Simulation summary

a film of monoclinic La2Si2O7(001) on zircon-type GdVO4(110) was studied in r2SCAN+rVV10 with HSE06 band edges (remark: 4f levels left out), where its valence-band edge of the film above that of the substrate equals 0.362 eV and its conduction-band edge of the film above that of the substrate equals 2.85 eV.

Within HSE06 with spin–orbit coupling, Al0.8125Ga0.1875N/AlN on AlN(0001) is found to have a conduction-band edge of the second layer above that of the first layer of 0.368 eV, a calculated bandgap of the first layer of 5.18 eV and a calculated bandgap of the second layer of 5.64 eV.

Within r2SCAN+rVV10 with HSE06 band edges, a film of hexagonal Mo2GaC(0001) on wurtzite-derived Zn2PN3(100) (remark: this method failed a lab check: a barrier's change between two metals on one substrate) is found to have an electron Schottky barrier of 1.99 eV and a hole Schottky barrier of 2.22 eV.

Within HSE06 with spin–orbit coupling, the junction between AlAs1−xSbx (x = 0.4375) and InxAl1−xAs (x = 0.875) on InP(001) is found to have a conduction-band edge of the second layer above that of the first layer of -0.840 eV, a valence-band edge of the first layer above that of the second layer of -0.113 eV, a calculated bandgap of the first layer of 1.55 eV and a calculated bandgap of the second layer of 0.600 eV.

a film of orthorhombic RuP2(010) on cubic ZrO2(110) was studied in r2SCAN+rVV10 with HSE06 band edges, where its valence-band edge of the film above that of the substrate equals 2.73 eV and its conduction-band edge of the film above that of the substrate equals -1.22 eV.

a film of cubic BaZrO3(110) on tetragonal Th2N2Te(103) was studied in r2SCAN+rVV10 with HSE06 band edges, where its valence-band edge of the film above that of the substrate equals -2.91 eV and its conduction-band edge of the film above that of the substrate equals -0.281 eV.

B2 ErMg(100) on cubic Y3Al5O12(100) was studied in r2SCAN+rVV10, where its shortest interatomic distance across the interface equals 2.09 Å and its interfacial dipole equals 0.465 eV.

Within r2SCAN+rVV10 with HSE06 band edges, a film of L10 MnPt(110) on α-Li3N(10-10) (remark: this method failed a lab check: a barrier's change between two metals on one substrate) is found to have an electron Schottky barrier of 0.388 eV and a hole Schottky barrier of 1.62 eV.

rock-salt TbAs(100) on cubic BaO(100) was studied in r2SCAN+rVV10, where its shortest interatomic distance across the interface equals 2.12 Å and its interfacial dipole equals 1.89 eV.

a film of cubic ZnS(110) on orthorhombic SrCaSn(100) was studied in r2SCAN+rVV10 with HSE06 band edges, where its valence-band edge of the film above that of the substrate equals -2.56 eV and its conduction-band edge of the film above that of the substrate equals 0.221 eV.

Within r2SCAN+rVV10 with HSE06 band edges, a film of orthorhombic LiC(112) on fluorite-type RaF2(111) is found to have a valence-band edge of the film above that of the substrate of 2.49 eV and a conduction-band edge of the film above that of the substrate of -0.665 eV.

Within r2SCAN+rVV10 with HSE06 band edges, a film of tetragonal Ag2BaGeS4(001) on SiC(100) (F-43m) is found to have a valence-band edge of the film above that of the substrate of 0.957 eV and a conduction-band edge of the film above that of the substrate of 0.359 eV.